DFT results

formula, space group, case, theory, result
tetragonal Sr2Mn2OTe2F2, I4/mmm, -, hybrid DFT (HSE06), lowest optical phonon frequency at Γ (imaginary shown as negative) 71.71 cm^-1
cubic TiCo2In, Fm-3m, -, DFT (PBEsol), lowest optical phonon frequency at Γ (imaginary shown as negative) 201.0 cm^-1
cubic Zr3ZnN, Pm-3m, at the lattice parameters of Ti3ZnN, hybrid DFT (HSE06), theoretical energy band gap 0.00 eV
macedonite (PbTiO3), -, "[100] axis strained by +2%, remaining dimensions unchanged", hybrid DFT (HSE06), theoretical energy band gap 3.10 eV